{"formula": "Ag₄TeO₅", "sg": "I4/m", "xc": "HSE06+SOC", "undoped a-axis Seebeck coefficient at 600 K [μV/K]": -551, "undoped a-axis Seebeck coefficient at 900 K [μV/K]": -390, "undoped c-axis Seebeck coefficient at 600 K [μV/K]": -624, "undoped c-axis Seebeck coefficient at 900 K [μV/K]": -429}
{"formula": "Bi₂S₆O₂₁", "sg": "P1̄", "case": "mobile holes (h⁺)", "xc": "r2SCAN+SOC", "remark": "The holes are so heavy that they may hop rather than move in bands, which the calculation assumes", "(PF/τ)_max (300 K) [×10¹⁰ W/(m K² s)]": 0.87}
{"formula": "V-Co-Ir compound VCo₂Ir", "sg": "P4/mmm", "xc": "r2SCAN+SOC", "magnetocrystalline anisotropy constant [MJ/m³]": 0.12, "magnetocrystalline anisotropy (MCA) [meV per magnetic atom]": 0.012}
{"formula": "yttrium scandium oxide YScO₃", "sg": "Ibca", "case": "Mg_Sc center, 8b site (0.25, 0.25, 0.25), under growth conditions most favorable to the defect", "xc": "r2SCAN with HSE06 band edges", "formation energy for EF in the middle of the band gap [eV]": 0.10}
{"formula": "Ti-Mo-Ir compound Ti₃MoIr₂", "sg": "Cmmm", "xc": "r2SCAN", "modulus of the iridium nuclear quadrupole coupling e²Qq/h [MHz]": 362, "max. NQR freq. (Ir) [MHz]": 181}
{"formula": "AgCdAlTe3", "sg": "Cm", "xc": "r2SCAN+rVV10", "Ag RMS displacement per axis at 298 K [Å]": 0.180, "Cd RMS displacement per axis at 298 K [Å]": 0.155, "Al RMS displacement per axis at 298 K [Å]": 0.124, "Te RMS displacement per axis at 298 K [Å]": 0.131}
{"formula": "Nb2Cr3Ir", "sg": "P63/mmc", "xc": "r2SCAN+SOC", "magnetocrystalline anisotropy constant [MJ/m³]": 2.13, "magnetocrystalline anisotropy (MCA) [meV per magnetic atom]": 0.39}
{"formula": "ordered Hg₀.₂₅Cd₀.₇₅S", "sg": "Pmn2₁", "xc": "HSE06+SOC", "undoped a-axis Seebeck coefficient at 900 K [μV/K]": -696, "undoped b-axis Seebeck coefficient at 900 K [μV/K]": -693, "undoped c-axis Seebeck coefficient at 900 K [μV/K]": -731}
{"formula": "yttrium magnesium aluminum sulfide Y₃MgAlS₇", "sg": "P6₃", "case": "mobile holes (h⁺)", "xc": "HSE06+SOC", "thermopower S with 1e+21 carriers/cm³ at 300 K [μV/K]": 45}
{"formula": "Ti2CrAl", "sg": "P4/mmm", "xc": "r2SCAN+SOC", "orbital moment μL of Cr for spins parallel to the c axis [μB]": -0.004, "μ_orb of Cr (spins ∥ a) [μB]": -0.005}
{"formula": "Ir-Fe-Al compound Ir₂FeAl", "sg": "P4/mmm", "case": "193Ir Mössbauer spectroscopy", "xc": "r2SCAN", "nuclear quadrupole splitting of Ir [mm/s]": -0.83, "Ir-site Vzz [×10²¹ V/m²]": -5.19, "Ir quadrupolar asymmetry parameter ηQ": 0.52}
{"formula": "potassium vanadium selenide KV₅Se₈", "sg": "Cm", "xc": "r2SCAN", "Weiss temperature [K]": 588}
{"formula": "Ca-La-Rh compound CaLa₂Rh", "sg": "P6₃/mmc", "xc": "r2SCAN", "net spin moment [μB/atom]": 0.01}
{"formula": "Pnnm FeSe2(010) on P63/mmc MoTe2(0001)", "xc": "r2SCAN+rVV10 with HSE06 band edges", "VBO (film − the substrate) [eV]": -0.20, "CBO (film − the substrate) [eV]": 0.16}
{"formula": "lanthanum gold silicide La₃Au₄Si₄", "sg": "Immm", "xc": "r2SCAN", "Au-site Vzz [×10²¹ V/m²]": -12.6, "Au quadrupolar asymmetry parameter ηQ": 0.71, "modulus of the gold nuclear quadrupole coupling e²Qq/h [MHz]": 166, "max. NQR freq. (Au) [MHz]": 90.0}
{"formula": "La3IrAu", "sg": "Pnma", "xc": "r2SCAN", "modulus of the gold nuclear quadrupole coupling e²Qq/h [MHz]": 273, "max. NQR freq. (Au) [MHz]": 144}